First-principles data

CuFeO₃ in R3̄ by r2SCAN+U => E_f -1.2 eV/atom
Ti₄VGa₃ in I4/mmm by r2SCAN meta-GGA => E_f -0.4 eV/atom
Rh₂SnSb in Pmc2₁ by r2SCAN meta-GGA => E_f -0.6 eV/atom
Zr₆MnAg in I4/mmm by r2SCAN meta-GGA => E_f 0.0 eV/atom